Computed values

When an O atom (bonded to 3 In and 1 Ga; 3.31 Å from the defect) at an O vacancy (charge 0; the missing O was bonded to 2 In and 2 Zn; nearest metals In at 1.8 Å, Zn at 2.0 Å, Zn at 2.1 Å, In at 2.4 Å and Zn at 3.2 Å) in amorphous In-Ga-Zn oxide (In:Ga:Zn = 3:1:1) is calculated with DFT (r2SCAN) (remark: not checked against measurements; a learned potential made the glass; with the core hole its sign may differ), the initial-state O 1s core-level binding energy shift relative to the O average in the defect-free film is 0.21 eV and the O 1s binding energy shift in the initial-state approximation, relative to the same atom without the defect is 0.07 eV.
When a Si dangling bond (backed by three N) (charge -1; 2.3 Å into the amorphous Si3N4 from the interface; nearest its centre are Si at 0.0 Å, N at 1.9 Å and N at 1.9 Å) in a stack of SiO2 on Si3N4 (model 2) is calculated with PBEsol on HSE06 geometries (remark: atoms' shifts narrowly missed their lab check; one small model of the interface), the initial-state Si 2p XPS shift produced by the defect at a single atomic site 0.0 Å from its center is -1.79 eV, the defect-induced N 1s core-level binding energy shift (initial-state approximation, single atom at 1.9 Å from the defect centre, lower-valued of 2 groups there) is -1.21 eV, the defect-induced N 1s XPS binding energy shift in the initial-state approximation for the one atom of the higher-valued of 2 types located 1.9 Å from the center of the defect is -1.07 eV, the initial-state N 1s XPS shift produced by the defect at a single atomic site 2.0 Å from its center is -1.18 eV, the initial-state Si 2p XPS shift produced by the defect at a single atomic site 3.0 Å from its center is -0.70 eV and the defect-induced initial-state Si 2p binding-energy shift averaged over 4 atoms 3.1 Å from the defect center is -0.80 eV.
We ran r2SCAN-D4//PBE0-D3(BJ) on the gas-phase reaction MoO2(acac)2 → MoO(acac)2 + O (acac: acetylacetonato) (remark: not checked against measurements; a ground state's spin is unsure) and found that its bond dissociation enthalpy, ΔH_298 is 581.6 kJ/mol.
When trisilylamine adsorbed on bare rutile SnO2(110) (coverage 0.78 per nm², reacted: split into Si3NH8 (on O) and H (on O), 1 Si-H bond opened) is calculated with RPBE-D3//r2SCAN+rVV10 (remark: not checked against measurements; electrons probably enter the slab's conduction band, so it's sensitive to the cell and method; depends on the slab's thickness; other products may be lower), the reactive chemisorption energy, gas-phase reference (negative = exothermic) is -3.55 eV.
When an O atom (bonded to 3 In and 1 Zn; to 2 In and 1 Zn without the defect; 2.77 Å from the defect) at an O vacancy holding one H (charge +1; as H on metal; the missing O was bonded to 2 In and 2 Ga; nearest metals Ga at 2.1 Å, In at 2.2 Å, In at 2.2 Å, Ga at 2.4 Å and In at 3.5 Å) in amorphous phase of In-Ga-Zn-O with 3:2:1 cation stoichiometry is calculated with LAK on r2SCAN geometries (remark: such values missed their lab check; a learned potential made the glass), the ¹⁷O quadrupolar coupling constant C_Q is 2.93 MHz.
We ran DFT (r2SCAN) on Gd:Hf0.5Zr0.5O2 in the antipolar Pbca phase, 6.25 cation% Gd, with compensating V_O on 1.56% of O sites (epitaxially strained to the (111) plane of the polar phase at +2% biaxial strain, in its own lowest-energy orientation, single Hf15Zr15Gd2O63 SQS) (remark: not checked against measurements) and found that its energy relative to the polar orthorhombic Pca2_1 film is -5.2 meV per formula unit.
We ran RPBE//rev-vdW-DF2 on Rh(CH3)(CO)2 adsorbed on the Al/Rh-terminated RhAl(110) surface (remark: the same calculation in rev-vdW-DF2 missed its lab check) and found that its formation energy relative to Rh(s), CH4(g), H2O(g) and H2(g) is 4.15 eV.
We ran PBEsol ΔSCF on r2SCAN+rVV10 geometries on a Si atom (bonded to N and 3 C) of intact adsorbed trimethyl(pyrrolidino)silane on Ru(0001), with a quarter layer of O in hcp hollows (2×2) (coverage 0.99 per nm²) (remark: not checked against measurements; the hole is probably overscreened in this small cell) and found that its core-level Si 2p3/2 binding-energy shift (relative to Si bonded to N and 3 C in gaseous SiMe3(NC4H8), after adding the adsorbate-free surface's work function) is 0.06 eV.
We ran RPBE on Rh self-diffusion along the coincidence interface of Rh(111) with N-terminated wurtzite AlN(000-1) (matched at 4:3 surface cells, rotated by 30°, AlN strained by -0.1% and -0.1%) (remark: the same calculation in r2SCAN missed its lab check; an idealized interface; may depend on the cell's width) and found that its Rh vacancy migration energy along [-101] is 1.49 eV, its Rh vacancy migration energy along [1-21] is 1.49 eV, its Em of the Rh self-interstitial along [-101] is 0.11 eV and its Em of the Rh self-interstitial along [1-21] is 0.11 eV.
When decomposition of adsorbed Al(CH3)F to adsorbed AlF and adsorbed CH3 on the Mo(110) surface is calculated with harmonic transition-state theory on RPBE//rev-vdW-DF2 (remark: no saddle, as the path falls straight to the products), the log10(k1/s⁻¹), forward step, T = 200 °C is 9.5, the log10(k1/s⁻¹), forward step, T = 300 °C is 9.8, the log10(k1/s⁻¹), forward step, T = 400 °C is 10.1 and the log10(k_rev/s⁻¹) at 300 °C, per site at unit coverages is 6.9.
When InAgSe2 (R-3m, #166) (r2SCAN-optimized geometry) is calculated with r2SCAN + spin-orbit coupling + Boltzmann transport with a constant relaxation time (remark: the same calculation in r2SCAN missed its lab check on Hall coefficients for a constant mean free path; it has a gap, or nearly one, in some functional, so may be no metal; the lattice has imaginary phonons at 295 K in one or more functionals; the mean Hall coefficient's sign depends on the scattering that is assumed), the low-field Hall coefficient R0 for H ∥ a at T = 295 K is -128 ×10⁻¹⁰ m³/C, the normal Hall coefficient at 295 K in a weak magnetic field parallel to c (negative for n-type conduction) is -142 ×10⁻¹⁰ m³/C and the direction-averaged ordinary low-field Hall coefficient RH at 295 K (negative for electrons) is -132 ×10⁻¹⁰ m³/C.
We ran rev-vdW-DF2 on iodine incorporated at one Al lattice site 2.8 Å beneath the RuAl(100) surface (Al-terminated) and found that its signed vertical distance of I above the clean slab's top atoms is -2.80 Å, its I displacement from the ideal lattice site is 0.01 Å, its d_min(I–Ru) is 2.57 Å, its d_min(I–Al) is 3.02 Å, its q_Bader(I) is 0.11 e and its maximum relaxation distance of any host atom is 0.22 Å.
When the gas-phase DEA channel BF(OH)2 + e⁻ → BF(OH) + OH⁻ is calculated with PBE0-D3(BJ)//ωB97X-D3(BJ) (remark: not checked against measurements), the 0 K thermochemical limit for the reaction is 4.59 eV.
When a C atom (in C9H21HfO3; bonded to H, O and 2 C; one of 3 alike) of the adsorbed product of the step O-H* + Hf(OiPr)4 → O-Hf(OiPr)3* + iPrOH on OH-terminated α-cristobalite SiO2(101) bearing 4.9 single Si–OH groups per square nanometer (surface coverage 0.61 nm⁻²) is calculated with HSE06 ΔSCF on r2SCAN+rVV10 geometries (remark: not checked against measurements; the product may have lower forms), the core-level C 1s binding-energy shift (relative to C bonded to H, O and 2 C in gaseous Hf(OiPr)4) is 0.09 eV.
When a Pd atom (bonded to 4 O) of gaseous bis(hexafluoroacetylacetonato)palladium (Pd(hfac)2) (free molecule) is calculated with r2SCAN ΔSCF on r2SCAN+rVV10 geometries (remark: its lab check passed, but lacked some of these elements; functionals disagree widely; less sure for a transition metal in a compound), the core-level Pd 3d5/2 binding-energy shift (relative to Pd bonded to 8 C in gaseous PdCp(allyl)) is 1.79 eV, the initial-state part of the Pd 3d5/2 shift (relative to Pd bonded to 8 C in gaseous PdCp(allyl)) is 1.98 eV and the final-state (screening) part of the Pd 3d5/2 shift (relative to Pd bonded to 8 C in gaseous PdCp(allyl)) is -0.19 eV.
We ran r2SCAN+rVV10 on the reaction H* + H* → H2(g) (recombinative desorption) at the two atoms of one dimer (Ga-H and P-H) on otherwise adsorbate-free GaP(001) in the 2×4 mixed-dimer structure (lateral cell area of 2.36 nm²) (remark: the surface rearranged as it relaxed) and found that its transition-state Bader charge of the reacting Ga atom is 0.50 e and its transition-state Bader charge of the reacting P atom is -0.76 e.
We ran DFT (r2SCAN) on an O atom (bonded to 3 Zn; to 4 Zn without the defect; 2.98 Å from the defect) at an O vacancy (charge +2; the missing O was bonded to 1 Ga and 2 Zn; nearest metals Zn at 2.0 Å, Ga at 2.0 Å, Zn at 2.5 Å, Zn at 3.2 Å and Ga at 3.2 Å) in amorphous Ga-Zn-O with Ga:Zn = 1:5 (remark: such values missed their lab check; a learned potential made the glass) and found that its ¹⁷O quadrupolar coupling constant C_Q is 4.44 MHz and its quadrupole asymmetry parameter η is 0.30.
We ran transition-state theory on rev-vdW-DF2//r2SCAN+rVV10 on the reaction [C5H13O2Si]* + Hf(MeCp)2Me(OMe) → Me* + [C5H13O2Si]Hf(MeCp)2(OMe)* (Hf(MeCp)2Me(OMe) = methoxo(methyl)bis(methylcyclopentadienyl)hafnium) at a full inhibitor layer of trimethoxy(propyl)silane (bound by Si(nPr)(OMe)3 + H* → SiC5H13O2* + CH4O; 2.5 per nm²) on a-HfO2 with a surface OH coverage of 6.7 per nm² (in-plane cell area 1.19 nm², pressure of the gas 10 Pa) (remark: not checked against measurements; from a constrained structure, not a true saddle; one patch of a glass that a learned potential made; with estimated vibrations) and found that its Arrhenius parameter Ea for the rate constant from the adsorbed state at 250 °C is 3.47 eV, its log10 of the surface reaction rate constant relative to the adsorbed state, k in s⁻¹, T = 250 °C is -22.6 and its log10 γ (γ = reaction probability per collision) at 250 °C is -35.5.
We ran RPBE//r2SCAN+rVV10 on the etch step (*N)2SnF2 + H2O(g) → (*N)SnF2(OH) + *NH (H2O breaking the Sn-N back bond; once the site has reacted with 1 HF; Sn in place of the reacting Si atom; the site also has a dative bond to *NH2) on β-Si3N4(0001) with surface group densities of 6.0 nm⁻² for NH2 and 6.0 nm⁻² for NH (1.50 nm² slab model) (remark: not checked against measurements; other bonds change too) and found that its reaction energy from separated reactants to product at the most favorable site found is -0.41 eV.
We ran ωB97M-V//ωB97X-D3(BJ) on gaseous AlMe(nBu) (name: butyl(methyl)aluminium) and found that its cation energy change on optimisation from the neutral molecule's geometry is -1.07 eV and its energy change of the anion on relaxation from the neutral geometry is -0.40 eV.
We ran r2SCAN with HSE06 band edges on a Sn-on-Sc substitution in C-type Sc2O3 (8a site, CN = 6 (O), d_avg = 2.12 Å) (remark: this method missed its lab check) and found that its highest stable charge state is 1 e and its q_min (lowest stable charge state) is -1 e.
We ran r2SCAN on HSE06 geometries on Al on Ti's site next to a vacancy of O in rutile TiO2 (P42/mnm) (charge +2, spin 1/2, about C1 symmetry, nucleus: O with 1 Al at 1.92 Å and 2 Ti at 2.18 to 2.20 Å, with the most spin) (remark: in a test radical the isotropic part was over 25% off the all-electron value) and found that its Fermi contact hyperfine coupling a_iso of ¹⁷O is -102 MHz and its ¹⁷O axial hyperfine parameter b with A∥ = a + 2b is -122 MHz.
We ran RPBE on rescaled r2SCAN geometries on F diffusing interstitially in AlOs (Pm-3m, #221) (remark: not checked against measurements) and found that its activation barrier for 3D migration neglecting zero-point vibrational energy is 0.41 eV and its ZPE-corrected 3D migration barrier (ZPE from r2SCAN) is 0.40 eV.
We ran r2SCAN+rVV10 on one NH3 molecule in amorphous Si-O-C network in which 9% of the atoms are C and none are H (model stoichiometry Si42C10O64) (guest stationary in the most stable position of one cell, its centre 2.19 Å from the nearest atom of the empty glass, nearest guest–host pair N–Si at 1.98 Å) (remark: the glass is a bond-switching model; for the intact gas, which may also react with the glass) and found that its atoms-in-molecules (AIM) net molecular charge is 0.06 e, its maximum bond length in the molecule is 1.023 Å, its max. atomic displ. (host atoms) is 0.28 Å and its deformation energy of the glass is 1.16 eV.